Crystal & Symmetry & Case & Functional & Result \\
\hline
TiLa₃O₄Cl₅ & Pnma & (100)-plane biaxial strain: -3%, cell clamped out of plane & DFT-PBEsol & hole mass (harmonic mean over directions) 0.862 m_e; energy relative to the unstrained cell 22.07 meV/atom; mean in-plane stress, positive in tension -6.813 GPa \\
SnHf₂SSe₅ & P3m1 & (0001) in-plane biaxial strain of +2% & r2SCAN+rVV10 & hole mass (harmonic mean over directions) 0.312 m_e \\